First-principles data

## rhombohedral ordered GeS0.5Te0.5 [R3m, #160], +0.75% biaxial strain parallel to (0001)
optB86b-vdW results
energy relative to the unstrained cell: 0.796 meV/atom
mean in-plane stress, positive in tension: 0.723 GPa

## Zr2HgAl [Cmmm]
r²SCAN results
density: 8.425 g/cm³
mean distance to the nearest neighbour: 3.011 Å
lattice constant a: 6.023 Å
lattice constant b: 8.497 Å
lattice constant c: 3.159 Å
shortest distance from Hg to another atom: 3.011 Å

## tetragonal La12Pb3Al [P4/mmm, #123]
SG4 results
remark: doubtful: it includes the strain energy of another functional's geometry
formation energy: -0.35 eV per atom

## BaPd2Si [Pmmn]
MACE-MPA-0 (machine-learned potential) results
remark: without LO-TO splitting
highest zone-center phonon frequency: 292 cm⁻¹

## rhombohedral Co3Cu2AgIn2 [R3m, #160]
PBEsol+DMFT results
largest lasting moment of a d shell in the paramagnet: 0.846 μB
largest instantaneous moment of a d shell: 1.579 μB
mass enhancement of the quasiparticles: 2.618

## B2SbAs [Cm], +3% uniaxial strain along [100], other dimensions held
r²SCAN results
mean electron effective mass: 0.29 electron masses

## Mg4La4BiAs3O2 [Amm2]
MACE-MPA-0 (machine-learned potential) results
volume: 21.7 Å³ per atom

## RuCoAg2Al6 [P3m1], -3.6% biaxial strain in the (10-10) plane
r²SCAN+rVV10+SOC results
volume: 15.0 Å³ per atom

## orthorhombic Cd4MgHgSe4Te2 [Pmm2, #25], under 6 GPa
HSE06 results
calculated band gap: 1.38 eV

## cubic ordered HgS0.25Te0.75 [P-43m, #215], -0.75% biaxial strain parallel to (001)
SOGGA11-X results
calculated smallest direct gap: 1.311 eV

## V12SnAs3 [Fm-3]
PET-MAD-S 1.6 (machine-learned potential) results
lowest optical phonon at the zone centre (negative if imaginary): 128.3 cm⁻¹

## tetragonal Ru6CoNi3 [P4mm, #99], -3.6% biaxial strain parallel to (001)
PBEsol results
strain normal to the (001) plane: 4.115 %

## NdOAt [P4/nmm]
rVV10 results
lattice constant a: 4.141 Å
lattice constant c: 9.410 Å
density: 7.622 g/cm³
mean distance to the nearest neighbour: 2.754 Å

## tetragonal Mn3FeNi4 [I4/mmm, #139]
SevenNet-0 (machine-learned potential) results
remark: doubtful: it relaxed to a cell whose proportions differ from the given one's by over 8%
formation energy: -0.01 eV per atom

## tetragonal AuTlTe2 [I-42d, #122]
PET-MAD-S 1.6 (machine-learned potential) results
formation energy: -0.12 eV per atom

## tetragonal Cs2K3AuO2Te [P-4m2, #115]
SevenNet-0 (machine-learned potential) results
lowest optical phonon at the zone centre (negative if imaginary): 17.18 cm⁻¹

## orthorhombic C2N2Te3 [Pnma, #62], +2.4% biaxial strain parallel to (100)
HSEsol results
calculated smallest direct gap: 2.300 eV

## trigonal Nb4Al2BC [P312, #149], lattice parameters set to Nb4Ga2BC values
r²SCAN results
density of states within about 0.4 eV of the Fermi level: 0.354 states/eV per atom

## tetragonal Co4InSn2Sb [I4/mmm, #139], lattice parameters set to Ag4InSn2Sb values
PBEsol results
mean distance to the nearest neighbour: 2.702 Å
mean distance from the Co site to its 6 nearest neighbours: 2.844 Å

## orthorhombic KUCuS3 [Cmcm, #63], +1.5% strain applied along the [001] axis
HSE06 results
largest spin moment on one atom: 1.877 μB

## trigonal InGa3N3Sb [P3m1, #156]
PBEsol results
remark: doubtful: the cell is unstable against strain in DFT
elastic constant C11: 176.0 GPa
elastic constant C12: 68.75 GPa
elastic constant C13: 24.42 GPa
elastic constant C33: 72.23 GPa
elastic constant C44: -24.39 GPa

## orthorhombic Sc4P2SbAsO16 [Immm, #71], +2.4% strain applied along the [010] axis
HSE06 results
calculated smallest direct gap: 2.820 eV
median energy of the optical transitions: 10.62 eV

## monoclinic ordered Cd0.5Mg0.375Zn0.125S0.25Te0.75 [Cm, #8]
HSE06 results
calculated smallest direct gap: 1.786 eV

## orthorhombic Hf4Pt4BiSb3 [Fmm2, #42]
LDA results
density of states within about 0.4 eV of the Fermi level: 0.624 states/eV per atom